Cs₃Mg₂F₇ [I4/mmm, tetragonal] was studied in r2SCAN, where its ΔE_f equals -3.39 eV atom⁻¹.

Within PBE, RuRh₂Pd₅ [R3̄m, rhombohedral] is found to have a ΔE_f of 0.01 eV atom⁻¹.

ordered Na₀.₅Li₀.₅MgF₃ [R3, rhombohedral] was studied in r2SCAN, where its ΔE_f equals -3.51 eV atom⁻¹.

Within r2SCAN+U, FeCrO4(OH) [P-1] is found to have a ΔE_f of -1.55 eV atom⁻¹.

Within PBE, PrRh₂Si₂ [I4/mmm, tetragonal] is found to have a ΔE_f of -1.07 eV atom⁻¹.

Within r2SCAN+U, K2CoFe2O6 [C222] is found to have a ΔE_f of -1.44 eV atom⁻¹.

In experiments on Cs2UO4 (I4/mmm), the formation enthalpy is -458.9 kcal/mol. Cs₂UO₄ (caesium uranate) [I4/mmm, tetragonal] was studied in r2SCAN, where its ΔE_f equals -2.84 eV atom⁻¹.

Within r2SCAN+U, AgMoF₈ [P31c, trigonal] is found to have a ΔE_f of -2.11 eV atom⁻¹.

In the lab, FeO(OH) (orthorhombic) shows a formation enthalpy of -559 kJ/mol. FeO(OH) (iron(III) oxide-hydroxide) [Fdd2, orthorhombic] was studied in r2SCAN, where its ΔE_f equals -1.42 eV atom⁻¹.

MgB₂O₄ (magnesium metaborate) [C2, monoclinic] was studied in r2SCAN0, where its ΔE_f equals -2.78 eV atom⁻¹.

SrAu₂Si₂ [I4/mmm, tetragonal] was studied in r2SCAN, where its ΔE_f equals -0.52 eV atom⁻¹.

Within r2SCAN, ThMnRhP₂ [P4₂/mmc, tetragonal] is found to have a ΔE_f of -1.07 eV atom⁻¹.

GaOCl (gallium oxide chloride) [Cmcm, orthorhombic] was studied in r2SCAN+rVV10, where its ΔE_f equals -1.79 eV atom⁻¹.

Ba₃HgTa₂O₉ [P3̄m1, trigonal] was studied in r2SCANh, where its ΔE_f equals -2.90 eV atom⁻¹.

CaPrCoO4 [I4mm] was studied in r2SCAN+U, where its ΔE_f equals -2.69 eV atom⁻¹.

In the lab, TlF (Pbcm) shows a formation enthalpy of -324.6 kJ/mol (298 K). TlF-I [P4/nmm] was studied in optB86b-vdW, where its ΔE_f equals -1.77 eV atom⁻¹.

Within r2SCAN+U, Na₃CrF₆ (trisodium hexafluorochromate) [R3̄, rhombohedral] is found to have a ΔE_f of -3.07 eV atom⁻¹.

TaTcTe₄ [Pc, monoclinic] was studied in r2SCAN+rVV10, where its ΔE_f equals -0.38 eV atom⁻¹.

LaBiIrO₆ [P2₁, monoclinic] was studied in r2SCAN, where its ΔE_f equals -1.75 eV atom⁻¹.

Within r2SCAN, Cs2TlBF6 [Fm-3m] is found to have a ΔE_f of -2.57 eV atom⁻¹.

Within r2SCAN, NaAg₂LuF₈ [I422, tetragonal] is found to have a ΔE_f of -2.64 eV atom⁻¹.

Within PBE, NaLiTe [P6̄2m, hexagonal] is found to have a ΔE_f of -0.98 eV atom⁻¹.

Measurements on AuSb2 (Pa-3) find a formation enthalpy of -19.5 kJ/mol (298 K). AuSb₂ (gold diantimonide) [Pa3̄, cubic] was studied in r2SCAN, where its ΔE_f equals -0.06 eV atom⁻¹.

Within r2SCAN+rVV10, BiSiTe3 [P-31m] is found to have a ΔE_f of -0.22 eV atom⁻¹.

Within r2SCAN, Cs₂CuO₂ [Immm, orthorhombic] is found to have a ΔE_f of -1.12 eV atom⁻¹.

PaIr2Ga [Pmma] was studied in r2SCAN, where its ΔE_f equals -0.76 eV atom⁻¹.

Within r2SCAN, HgCd₂I₆ [I4̄2m, tetragonal] is found to have a ΔE_f of -0.59 eV atom⁻¹.

BaLu2ZnO5 [Immm] was studied in r2SCAN, where its ΔE_f equals -3.11 eV atom⁻¹.

K₂AlCrF₆ [Fm3̄m, cubic] was studied in r2SCAN+U, where its ΔE_f equals -3.06 eV atom⁻¹.

S₃O₄Cl₆ [C2, monoclinic] was studied in r2SCAN+D4, where its ΔE_f equals -0.59 eV atom⁻¹.

Within r2SCAN, PbHf₂O₅ [C2/m, monoclinic] is found to have a ΔE_f of -3.09 eV atom⁻¹.

Within r2SCAN, ThCo3Cu2 [P6/mmm] is found to have a ΔE_f of -0.10 eV atom⁻¹.